Simulation summary

Fe(OH)Br (C2/m, No. 12)
functional: r2SCAN+U+rVV10
volume per atom: 14.7 Å^3/atom

HfTa₃O₆ (R3̄, No. 148)
functional: DFT (PBE)
net spin moment: 0.00 Bohr magnetons per atom

Hg₂B₂O₅ (P1̄, No. 2)
functional: r2SCAN meta-GGA
density ρ: 6.84 g/cm3
formation energy ΔEcp relative to the most competing phases: 34 meV/atom
atomization energy per atom: 4.65 eV atom⁻¹

KNiCoF6 (Cccm)
functional: r2SCAN+U
enthalpy of formation: -2.42 eV atom⁻¹

CoZnAl2 (P42/mnm)
functional: r2SCAN meta-GGA
enthalpy of formation: -0.28 eV atom⁻¹

BaGaAlSe4 (I-4)
functional: HSE06 hybrid DFT
net spin moment: 0.00 Bohr magnetons per atom

Cr₂IrN (P3̄m1, No. 164)
functional: r2SCAN meta-GGA
volume per atom: 11.0 Å^3/atom

Rb₂TlGaTe₄ (I4̄2m, No. 121)
functional: r2SCAN meta-GGA
volume per atom: 36.6 Å^3/atom

NBrCl4 (R3m)
functional: optB86b-vdW
density ρ: 2.61 g/cm3
formation energy ΔEcp relative to the most competing phases: 316 meV/atom

Nb₂CCl₂ (R3̄m, No. 166)
functional: HSE06 hybrid DFT
calculated band gap: 0.00 eV
experiment: Nb2CCl2 (MXene): band gap 0 eV (a metal, no gap)

Ba₃Pb₂O₇ (I4/mmm, No. 139)
functional: r2SCAN meta-GGA
volume per atom: 16.9 Å^3/atom

shandite-type Ni₃In₂Se₂
functional: r2SCAN meta-GGA
enthalpy of formation: -0.36 eV atom⁻¹

Ti₂SeBr₄ (Imm2, No. 44)
functional: r2SCAN+U+rVV10
net spin moment: 0.00 Bohr magnetons per atom

Ti₂MnCu (Fm3̄m, No. 225)
functional: r2SCAN meta-GGA
enthalpy of formation: -0.07 eV atom⁻¹

MgSnP2 (Pna21)
functional: an optimally tuned hybrid with spin-orbit coupling
calculated band gap: 2.30 eV

Ba2Ni3Pd12Ag2 (R-3m)
functional: r2SCAN meta-GGA
calculated band gap: 0.00 eV